First-principles data

Crystal, Case, Functional, Remark, Result
amorphous In-Ga-Zn oxide (In:Ga:Zn = 2:1:2), "Zn atom (neighbours O at 1.89, 2.00, 2.00 and 2.04 Å; H at 1.95 Å; nearest metal Zn at 2.96 Å; 1.95 Å from the defect) at interstitial H (charge 0; as H on metal; nearest metals Zn at 1.7 Å, Zn at 2.0 Å, In at 3.1 Å, Ga at 3.1 Å and Zn at 3.3 Å)", LAK on r²SCAN geometries, a learned potential made the glass; the structure isn't a minimum in HSE06; this form is never the stable one in HSE06, s-channel spin population in the atom's projector augmented-wave sphere -0.007 electrons; p spin population ρp inside the atom's PAW sphere -0.004 electrons; d-orbital spin population in the atom's PAW sphere 0.043 electrons
amorphous Ga2O3, "O atom (neighbours Ga at 1.83 Å (which has 4 O), Ga at 1.92 Å (3 O), Ga at 1.94 Å (4 O); 2.78 Å from the defect) at an O vacancy holding one H (charge 0; as H on metal; the missing O was bonded to 3 Ga; nearest metals Ga at 1.8 Å, Ga at 1.9 Å, Ga at 2.1 Å, Ga at 3.1 Å and Ga at 3.3 Å)", LAK on r²SCAN geometries, a learned potential made the glass; this form is never the stable one in HSE06, s-channel spin population in the atom's projector augmented-wave sphere 0.005 electrons; p spin population ρp inside the atom's PAW sphere 0.037 electrons
"InGaZnO4 (amorphous, low density, 5.53 g/cm³)", "H atom (neighbours Ga at 1.62 Å (which has 3 O), In at 2.10 Å (4 O); nearest O at 2.60 and 2.69 Å) at an O vacancy holding one H (charge 0; as H on metal; the missing O was bonded to 2 In and 1 Ga; nearest metals In at 1.9 Å, Ga at 2.0 Å, In at 2.2 Å, Zn at 3.9 Å and Zn at 3.9 Å)", DFT-r2SCAN, a learned potential made the glass; this form is never the stable one in HSE06, s-channel spin population in the atom's projector augmented-wave sphere 0.023 electrons
amorphous In-Ga-O with In:Ga = 1:1, "In atom (neighbours O at 2.08, 2.08, 2.10, 2.10 and 2.19 Å; nearest metal Ga at 2.93 Å; 4.74 Å from the defect) at an O vacancy (charge +1; the missing O was bonded to 1 In and 2 Ga; nearest metals Ga at 1.7 Å, In at 1.9 Å, Ga at 2.6 Å, Ga at 3.3 Å and In at 3.4 Å)", HSE06 on r²SCAN geometries, a learned potential made the glass; this form is never the stable one in HSE06, s-channel spin population in the atom's projector augmented-wave sphere 0.002 electrons; p spin population ρp inside the atom's PAW sphere 0.002 electrons; d-orbital spin population in the atom's PAW sphere 0.001 electrons